{"compound": "ordinary Si-Si bond near the interface between SiO2 and Si(001) (model 3)", "system": "1.6 Å into the Si from interface 1, at a site bonded to 1 O + 3 Si", "method": "hybrid DFT (HSE06)", "remark": "one site in one model", "shortest distance across the site, Si-Si (charge state +1) [Å]": 2.70}